Relaxed structures from a DFT study of Na on Cd's site next to a vacancy of Te in CdTe (F-43m)

They can include metastable forms, forms that only their symmetry keeps from distorting, and reference structures, such as a clean host or a free molecule. Many lattices were held, and may come from another functional. Learned potentials proposed many of the starting structures, and made any amorphous part.

A supercell with the defect (107 Cd, 1 Na and 107 Te atoms, charge +1), relaxed in r2SCAN:
215
Lattice="0 0 19.6721 0 19.6724 0 -19.6724 0 0" pbc="T T T"
Cd -16.374 3.277 -0.001
Cd -3.276 3.279 0.003
Cd -19.589 6.492 0.034
Cd -13.113 6.537 -0.001
Cd -6.599 6.511 0.008
Cd -16.326 9.753 0.034
Cd -13.115 13.114 0.001
Cd -6.626 13.093 0.022
Cd -16.35 16.436 0.008
Cd -3.256 16.462 0.023
Te -18.025 1.65 1.643
Te -11.479 1.642 1.642
Te -4.922 1.642 1.637
Te -14.752 4.916 1.643
Te -1.639 4.91 1.639
Te -18.027 8.191 1.597
Te -11.486 8.189 1.643
Te -14.746 11.477 1.639
Te -8.244 11.471 1.644
Te -11.477 14.759 1.636
Te -4.951 14.788 1.603
Te -8.215 18.052 1.626
Te -1.635 18.083 1.644
Te -8.222 4.898 1.654
Te -4.947 8.138 1.701
Te -17.977 14.782 1.699
Te -14.735 18.058 1.653
Cd -16.416 6.58 3.245
Na -0.129 9.966 3.152
Cd -16.393 0.016 3.288
Cd -9.848 0.012 3.286
Cd -3.294 0.031 3.303
Cd -19.662 3.29 3.289
Cd -13.119 3.283 3.281
Cd -6.575 3.259 3.282
Cd -9.852 6.556 3.288
Cd -13.125 9.827 3.288
Cd -6.614 9.849 3.264
Cd -9.867 13.129 3.302
Cd -13.095 16.412 3.281
Cd -6.605 16.442 3.284
Cd -0.014 16.451 3.263
Cd -3.244 6.492 3.362
Cd -16.329 13.083 3.361
Cd -3.706 13.541 3.733
Te -14.754 1.646 4.925
Te -8.204 1.631 4.928
Te -1.636 1.65 4.926
Te -18.034 4.937 4.916
Te -11.482 4.917 4.925
Te -4.949 4.883 4.933
Te -14.773 8.198 4.917
Te -8.198 8.192 4.923
Te -1.682 8.191 4.924
Te -18.027 11.52 4.925
Te -11.486 11.473 4.926
Te -14.719 14.786 4.933
Te -8.192 14.752 4.92
Te -18.028 18.034 4.923
Te -11.467 18.041 4.928
Te -4.915 18.028 4.921
Te -4.947 11.413 4.976
Te -1.578 14.784 4.974
Cd -0.032 6.58 6.535
Cd -16.416 9.87 6.535
Cd -19.664 0.015 6.558
Cd -13.115 0.008 6.562
Cd -6.561 -0.001 6.564
Cd -16.4 3.296 6.551
Cd -9.844 3.278 6.562
Cd -3.28 3.278 6.577
Cd -6.563 6.547 6.568
Cd -13.132 6.563 6.552
Cd -9.852 9.828 6.559
Cd -3.244 9.753 6.623
Cd -19.591 13.083 6.622
Cd -13.114 13.117 6.576
Cd -6.599 13.107 6.602
Cd -16.383 16.399 6.568
Cd -9.835 16.398 6.564
Cd -3.27 16.435 6.602
Te -18.026 1.646 8.197
Te -11.474 1.638 8.202
Te -4.925 1.635 8.203
Te -14.753 4.917 8.198
Te -8.205 4.913 8.201
Te -1.636 4.917 8.198
Te -18.034 8.199 8.178
Te -11.482 8.19 8.197
Te -4.95 8.181 8.232
Te -14.752 11.473 8.199
Te -8.221 11.462 8.216
Te -1.64 11.476 8.205
Te -18.019 14.786 8.232
Te -11.471 14.761 8.203
Te -4.915 14.752 8.192
Te -14.75 18.042 8.202
Te -8.195 18.031 8.201
Te -1.626 18.058 8.216
Cd -16.39 0.009 9.836
Cd -9.836 0 9.839
Cd -3.287 0.01 9.848
Cd -13.116 3.279 9.835
Cd -6.566 3.277 9.838
Cd 0.002 3.284 9.831
Cd -3.28 6.538 9.837
Cd -16.4 6.563 9.819
Cd -9.844 6.553 9.836
Cd -19.663 9.826 9.825
Cd -13.119 9.835 9.832
Cd -16.375 13.116 9.838
Cd -9.846 13.124 9.848
Cd -3.277 13.114 9.836
Cd -13.113 16.402 9.838
Cd -6.558 16.394 9.835
Cd -6.575 9.834 9.856
Cd -19.67 16.412 9.857
Te -14.749 1.638 11.477
Te -8.197 1.635 11.479
Te -1.637 1.643 11.472
Te -18.026 4.918 11.469
Te -11.474 4.913 11.476
Te -4.925 4.911 11.48
Te -14.754 8.19 11.469
Te -8.205 8.187 11.484
Te -1.636 8.189 11.465
Te -18.026 11.473 11.466
Te -11.478 11.473 11.472
Te -4.923 11.479 11.473
Te -14.748 14.761 11.48
Te -8.194 14.758 11.477
Te -1.643 14.759 11.474
Te -18.024 18.041 11.484
Te -11.471 18.033 11.48
Te -4.921 18.031 11.477
Cd -19.666 0.013 13.102
Cd -13.112 0 13.114
Cd -6.56 -0.001 13.115
Cd -16.39 3.279 13.106
Cd -9.837 3.276 13.114
Cd -3.287 3.268 13.105
Cd -19.664 6.556 13.099
Cd -13.115 6.553 13.106
Cd -6.562 6.55 13.115
Cd -16.393 9.827 13.099
Cd -9.848 9.83 13.103
Cd -3.293 9.813 13.084
Cd -19.65 13.129 13.085
Cd -13.103 13.124 13.104
Cd -6.558 13.119 13.107
Cd -16.387 16.398 13.115
Cd -9.835 16.397 13.116
Cd -3.283 16.394 13.107
Te -18.024 1.631 14.746
Te -14.75 4.913 14.745
Te -1.626 4.899 14.73
Te -11.467 8.187 14.746
Te -14.734 11.461 14.729
Te -8.215 11.489 14.736
Te -1.635 11.471 14.706
Te -1.652 18.052 14.736
Te -11.472 1.635 14.754
Te -4.921 1.638 14.756
Te -8.195 4.914 14.755
Te -18.028 8.191 14.753
Te -4.915 8.194 14.758
Te -18.031 14.752 14.759
Te -11.474 14.758 14.756
Te -4.918 14.754 14.757
Te -14.751 18.032 14.756
Te -8.192 18.029 14.758
Cd -6.607 9.828 16.345
Cd -0.015 9.849 16.336
Cd -16.347 13.108 16.35
Cd -3.258 13.092 16.326
Cd -19.667 16.442 16.346
Cd -16.387 0 16.389
Cd -9.835 -0.001 16.39
Cd -3.282 0.009 16.393
Cd -19.669 3.259 16.375
Cd -13.113 3.276 16.385
Cd -6.558 3.28 16.392
Cd -16.383 6.547 16.388
Cd -9.836 6.549 16.389
Cd -3.271 6.513 16.352
Cd -13.094 9.833 16.376
Cd -9.844 13.119 16.393
Cd -13.116 16.395 16.393
Cd -6.558 16.396 16.393
Te -14.748 1.635 18.026
Te -8.194 1.638 18.029
Te -1.643 1.642 18.028
Te -18.017 4.882 18.001
Te -11.471 4.911 18.026
Te -4.916 4.922 18.035
Te -1.578 8.139 18.005
Te -14.718 8.181 18.001
Te -8.193 8.193 18.036
Te -17.974 11.413 18.002
Te -11.477 11.479 18.028
Te -4.953 11.511 17.999
Te -14.759 14.753 18.035
Te -8.195 14.755 18.033
Te -1.676 14.787 17.999
Te -18.031 18.029 18.036
Te -11.474 18.031 18.029
Te -4.917 18.031 18.034
Cd -3.708 9.381 19.245
Cd -19.218 13.539 19.243
Cd -19.649 0.032 19.658
Cd -13.103 0.01 19.664
Cd -6.558 0.009 19.669
Cd -9.846 3.267 19.664
Cd -9.867 9.813 19.658
Cd -9.845 16.395 19.668
